First-principles data

fluorinated monoclinic HfO2(-111), with 18.3 F per nm², surface Hf atom (bonded to 5 F and 2 O, and to Cl of the adsorbate; 1.1 Å below the adsorbate-free surface's top heavy atom) beside intact adsorbed AlCl3, coverage 0.76 per nm² by r2SCAN ΔSCF on r2SCAN+rVV10 geometries (remark: its lab check passed, but had no case like this; the surface is metastable, as it has a lower form; its calibration, in a metal, may not carry over; a bond of the surface opens; less sure, as electrons probably drifted into a level that the hole pulls down; less sure for a transition metal in a compound) -> binding energy E<sub>b</sub> of the hafnium 4f7/2 level with respect to the vacuum level of the surface without adsorbates (calibrated to one measured line) 25.89 eV